DFT results

Crystal  Symmetry  Case  Method  Remark  Result  expt.
cubic Ni7Mg  Fm-3m, cubic  -  MACE-MPA-0 (machine-learned potential)  -  formation energy -0.02 eV/atom  -
monoclinic ordered Sn1.5Si1.5N4  C2, monoclinic  +0.5% [001] uniaxial strain  DFT-LDA  -  calculated band gap 1.52 eV  -
tetragonal MgIrLi2  I4/mmm, tetragonal  -  GGA-PBEsol  -  lattice constant a 3.825 Å; density 6.588 g/cm³; mean distance to the nearest neighbour 2.705 Å; shortest distance from Ir to another atom 2.705 Å  -
trigonal ordered Cd0.125Zn0.875S0.875Se0.125  P3m1, trigonal  -  r²SCAN  -  onset of strong absorption (10 per μm) 3.594 eV; reflectance at 589 nm 19.04 %; refractive index at 589 nm 2.548; extinction coefficient at 589 nm 0.029; refractive index at 193 nm 2.885; extinction coefficient at 193 nm 2.083  -
monoclinic ordered Sn2.5Ge0.5C2  Cm, monoclinic  -  r²SCAN  -  formation energy 0.79 eV/atom  -
monoclinic SnSc2Se2Te2  C2, monoclinic  C2 atomic arrangement  LC-ωPBE  -  calculated band gap 5.21 eV  -
Ga2CO  R-3m  -  r²SCAN  -  formation energy -0.49 eV/atom  -
SrZn2InGe  I4mm  -  BEEF-vdW  -  formation energy -0.30 eV/atom  -
cubic Zn6Si2NF  Fm-3m, cubic  -  r²SCAN  -  density of states within about 0.2 eV of the Fermi level 0.252 states/eV per atom  -
orthorhombic AuLiS  Cmcm, orthorhombic  -  PET-OMAD-S (machine-learned potential)  -  bulk modulus 28 GPa  -
trigonal Rb3BiAs6Se12  P-3, trigonal  -  GGA-PBEsol  -  hole mass (harmonic mean over directions) 1.190 m_e  -
L12 Fe3Pt  Pm-3m  +1% biaxial strain in the (111) plane  r2SCAN+SOC  -  net magnetic moment 2.33 μB/atom  unstrained Fe3Pt (Cu3Au (L1_2) type, ordered, Pm-3m): saturation moment per atom 2.2 μB (extrapolated to 0 K, magnetization)
γ′-trinickel aluminide  Pm-3m, cubic  +1.6% [111] uniaxial strain  vdW-DF2  -  net magnetic moment 0.17 μB/atom  unstrained Ni3Al (L12, Pm-3m): saturation moment per atom 0.0575 μB
trigonal Pb3SSe2  P-3m1, trigonal  ε_biax = +1.5% in the (0001) plane  PBEsol0  -  calculated smallest direct gap 1.238 eV  -
orthorhombic TiAl3Cu12  Fmm2, orthorhombic  -  GGA-PBEsol  -  calculated band gap 0.00 eV  -
monoclinic ScSbSe3  P2_1/m, monoclinic  -  rVV10  -  mean electron effective mass 0.66 m_e  -
trigonal ordered Cd0.5Zn0.5S  P3m1, trigonal  ε_biax = -2% in the (0001) plane  GLLB-SC  -  calculated band gap 2.56 eV  -
trigonal dicobalt nitride  P-31m, trigonal  -  MS0  -  calculated band gap 0.00 eV  -
trigonal Zr3Se2Te4  P-3m1, trigonal  -  optB88-vdW  -  density of states within about 0.2 eV of the Fermi level 0.295 states/eV per atom; shear modulus (Hill average) 18.97 GPa; Young's modulus (Hill average) 46.73 GPa; elastic constant C11 82.17 GPa; elastic constant C12 17.73 GPa; elastic constant C13 11.62 GPa  -
Y2Ga2Ge2N  I4/mmm  at 2.5 GPa  PET-OMat-S (machine-learned potential)  -  volume 18.4 Å³/atom  -
CrPt2Ni  I-4m2  -  SevenNet-l3i5 (machine-learned potential)  -  shear modulus (Hill average) 51.54 GPa; Young's modulus (Hill average) 141.2 GPa; Poisson's ratio (Hill average) 0.370  -
tetragonal Hf4AgIn3  I4/mmm, tetragonal  +3% (100) biaxial strain, out-of-plane dimension fixed  r²SCAN  -  calculated band gap 0.00 eV  -
orthorhombic carbon ditelluride  Pbcn, orthorhombic  -  HSEsol  -  calculated band gap 1.53 eV  -
monoclinic C4H6S  C2/c, monoclinic  -  r2SCAN+D3(BJ)  without LO-TO splitting  highest zone-center phonon frequency 3143 cm-1  -